Simulation summary

According to r²SCAN, zinc telluride (space group Pnma) (under 2 GPa pressure) has a largest Te–ligand distance in the first coordination shell of 2.591 Å and a relative volume change of -10.50 %.